* MgAg2SnSe4 (space group No. 121), -1.5% equibiaxial strain in (110): r2SCAN meta-GGA energy relative to the unstrained structure 2.851 meV/atom, mean in-plane stress σ∥ (positive = tensile) -1.092 GPa
* cubic perovskite BaNbO3 (space group No. 221), +1% equibiaxial strain in (110): PET-OMAD-S (machine-learned potential) energy relative to the unstrained structure 2.630 meV/atom, mean in-plane stress σ∥ (positive = tensile) 3.055 GPa
* SnInO4 (space group I-4m2), -2.4% biaxial strain in the (110) plane: PET-OMat-S (machine-learned potential) energy relative to the unstrained structure 5.116 meV/atom, mean in-plane stress σ∥ (positive = tensile) -2.159 GPa
* Ca2ZrSnS6 (space group No. 14), -0.8% equibiaxial strain in (001): PET-OMat-S (machine-learned potential) energy relative to the unstrained structure 1.104 meV/atom, mean in-plane stress σ∥ (positive = tensile) -0.974 GPa
* In6WO12 (space group No. 148), uniaxially strained by +1.2% along [0001]: r2SCAN meta-GGA energy relative to the unstrained structure 1.002 meV/atom, stress along the uniaxial loading direction (positive for tension) 2.367 GPa
* CuAu-ordered CuInS2, +1% [110] uniaxial strain, lateral dimensions fixed: MS2 energy relative to the unstrained structure 0.412 meV/atom, stress along the uniaxial loading direction (positive for tension) 0.939 GPa
* Ba2Si3O8 (space group No. 4), -0.75% equibiaxial strain in (001): PBEsol+D3(BJ) energy relative to the unstrained structure 0.595 meV/atom, mean in-plane stress σ∥ (positive = tensile) -0.861 GPa
* pyrite-type PtO2, -1.2% equibiaxial strain in (111): mBEEF energy relative to the unstrained structure 5.879 meV/atom, mean in-plane stress σ∥ (positive = tensile) -7.569 GPa
* Ge7C (space group No. 215), -0.8% equibiaxial strain in (111): CHGNet 0.3.0 (machine-learned potential) energy relative to the unstrained structure 0.259 meV/atom, mean in-plane stress σ∥ (positive = tensile) -0.206 GPa
* CuO (space group No. 160), +1.6% equibiaxial strain in (0001): SevenNet-0 (machine-learned potential) energy relative to the unstrained structure 2.209 meV/atom, mean in-plane stress σ∥ (positive = tensile) 1.927 GPa
* Sc2VAsO8 (space group No. 82), uniaxially strained by +2% along [001]: MACE-MPA-0 (machine-learned potential) energy relative to the unstrained structure 1.731 meV/atom, stress along the uniaxial loading direction (positive for tension) 2.473 GPa
* tetrataenite (NiFe), sheared by +6.75% between the [001] and [110] axes: EAM (force field) energy relative to the unstrained structure 48.41 meV/atom, tangential stress 21.94 GPa